DFT results

HfPbBa2O6 in R32, no. 155 by HSE06 → calculated min. direct gap 2.72 eV, density 8.38 g/cm³, energy relative to competing phases 0 meV/atom
NbLaK2O5 in P4/nmm, no. 129 by HSE06 → calculated min. direct gap 5.00 eV
Ca2MgWO6 (calcium magnesium tungstate) in P21/c, no. 14 by HSE06 → calculated min. direct gap 5.05 eV, density 5.52 g/cm³, energy relative to competing phases -7 meV/atom
TiRbF4 in Cmcm, no. 63 by r²SCAN → calculated min. direct gap 1.07 eV